Simulation summary

When [SnCl(H₂O)₃]⁺ in aqueous solution (seesaw geometry, singlet state) is calculated with B3LYP-D4/C-PCM with 12 explicit outer waters, the ⟨d(Sn–Cl)⟩ is 2.520 angstrom, the average tin–water bond length is 2.435 angstrom, the hydrogen-bond number N_HB (donor: solute, acceptor: outer waters) is 6 and the number of solute–outer water hydrogen bonds with the solute as acceptor is 1.